Simulation summary

InGaZnO4 in the amorphous phase, Ga atom (neighbours O at 1.82, 1.84, 1.86 and 1.87 Å; nearest metal Zn at 2.98 Å; 1.94 Å from the defect) at an O vacancy (charge +2; the missing O was bonded to 1 In and 2 Ga; nearest metals Ga at 1.9 Å, Ga at 2.2 Å, In at 2.3 Å, Zn at 2.8 Å and Zn at 2.9 Å)
functional: r2SCAN ΔSCF
remark: not checked against measurements; a learned potential made the glass; without the cell's charged background, about 0.2 eV higher per unit of positive charge
core-level Ga 2p binding-energy shift (relative to its element's mean in the defect-free film): 0.14 eV